DFT results

Q: What does rev-vdW-DF2 give for a substitutional hydrogen impurity on a host site 2.3 Å below the stepped (321) face of molybdenum (H off-centre in the vacancy, vacancy formation energy included) (remark: metastable, as a structure with a displaced host atom lies over 1 eV lower)?
A: The H z-coordinate relative to the top atoms of the clean slab (positive towards vacuum) is -1.56 Å, the off-site displacement of H is 1.12 Å, the d_min(H–Mo) is 1.82 Å, the AIM atomic charge q_H is -0.30 e and the maximal displacement magnitude among host atoms is 0.11 Å.

Task: estimate the rev-vdW-DF2 result for subsurface H_i in Ru(101̄1) (most favorable subsurface site in the 2.15–4.3 Å depth range for the most weakly adsorbed atom at a coverage of 10.6 H atoms per nm² (7 per supercell), the rest left on the surface).
Answer: H z-coordinate relative to the top atoms of the clean slab (positive towards vacuum) -4.18 Å, d_min(H–Ru) 1.93 Å, nearest-neighbor H–H distance between this atom and the rest of the layer 5.16 Å and AIM atomic charge q_H -0.18 e

Q: What does rev-vdW-DF2 give for the transition state for diffusion of H into the Pd(111) surface (the most weakly bound atom of an adsorbed layer of 10.1 H atoms/nm² (6 per cell), with the others left on the surface, between its most stable site up to 2.15 Å deep and that 2.15 to 4.3 Å deep)?
A: The H z-coordinate relative to the top atoms of the clean slab (positive towards vacuum) is -2.18 Å, the d_min(H–Pd) is 1.69 Å, the nearest-neighbor H–H distance between this atom and the rest of the layer is 4.12 Å and the AIM atomic charge q_H is -0.02 e.

Task: estimate the rev-vdW-DF2 result for Si-terminated TaSi₂(101̄2) with subsurface interstitial H (H coverage 9.8 atoms/nm² (10 per cell), most weakly bound atom at its most stable subsurface site within 2.15 Å of the surface, the rest staying adsorbed) (remark: metastable, as a structure with another adatom moved lies lower).
Answer: H z-coordinate relative to the top atoms of the clean slab (positive towards vacuum) -1.84 Å, d_min(H–Ta) 1.87 Å, d_min(H–Si) 1.88 Å, nearest-neighbor H–H distance between this atom and the rest of the layer 3.66 Å and AIM atomic charge q_H -0.54 e

Q: What does rev-vdW-DF2 give for the transition state for diffusion of H into the Ni/Si-terminated NiSi(010) surface (axes b < a < c, the most weakly bound atom of an adsorbed layer of 10.4 H atoms/nm² (6 per cell), with the others left on the surface, between its most stable site on the surface and that up to 2.15 Å deep)?
A: The H z-coordinate relative to the top atoms of the clean slab (positive towards vacuum) is -0.94 Å, the d_min(H–Ni) is 1.55 Å, the d_min(H–Si) is 1.68 Å, the nearest-neighbor H–H distance between this atom and the rest of the layer is 2.81 Å and the AIM atomic charge q_H is -0.42 e.

Q: What does rev-vdW-DF2 give for H substituted for one Mo atom 4.6 Å beneath the Mo/Si-terminated tetragonal MoSi₂(110) surface (H off-centre in the vacancy, vacancy formation energy included)?
A: The H z-coordinate relative to the top atoms of the clean slab (positive towards vacuum) is -3.51 Å, the off-site displacement of H is 1.45 Å, the d_min(H–Mo) is 1.79 Å, the d_min(H–Si) is 1.85 Å, the AIM atomic charge q_H is -0.39 e and the maximal displacement magnitude among host atoms is 0.12 Å.